First-principles data

C<sub>7</sub>H<sub>9</sub>Cl<sub>4</sub>Hg<sub>2</sub>NO [P-1]
functional: r2SCAN+rVV10
N quadrupolar asymmetry parameter η<sub>Q</sub>: 0.23

Co<sub>2</sub>NiPtAl<sub>4</sub> [R-3m]
functional: r2SCAN
Pt quadrupolar asymmetry parameter η<sub>Q</sub>: 0.00

Cr2CoIr5 [Amm2]
functional: r2SCAN
Co quadrupolar asymmetry parameter η<sub>Q</sub>: 0.27

La<sub>3</sub>IrIn<sub>3</sub>Ge<sub>2</sub> [P-62m]
functional: r2SCAN
La quadrupolar asymmetry parameter η<sub>Q</sub>: 0.92
principal component of the electric field gradient at the iridium site: 7.08 ×10²¹ V/m²
Ir quadrupolar asymmetry parameter η<sub>Q</sub>: 0.00

MgAgZn2 [P4mm]
functional: r2SCAN
Ag quadrupolar asymmetry parameter η<sub>Q</sub>: 0.00

HfPd<sub>2</sub>Au<sub>4</sub> [C2/m]
functional: r2SCAN
Hf quadrupolar asymmetry parameter η<sub>Q</sub>: 0.84

Ba<sub>2</sub>AgAuZn [P2<sub>1</sub>/m]
functional: r2SCAN
Ag quadrupolar asymmetry parameter η<sub>Q</sub>: 0.29
principal component of the electric field gradient at the gold site: 24.7 ×10²¹ V/m²
Au quadrupolar asymmetry parameter η<sub>Q</sub>: 0.56
Au quadrupolar coupling magnitude: 326 MHz
highest nuclear quadrupole resonance frequency of gold: 172 MHz

KLiPuS<sub>3</sub> [Cmcm]
functional: r2SCAN
K quadrupolar asymmetry parameter η<sub>Q</sub>: 0.60
principal component of the electric field gradient at the lithium site: 0.048 ×10²¹ V/m²
Li quadrupolar asymmetry parameter η<sub>Q</sub>: 0.98